Simulation summary

PBEsol run on TaSr₇O₈ (Fmm2, No. 42), short dopant–dopant distance finished: minimum Ta–Ta separation = 2.848 angstrom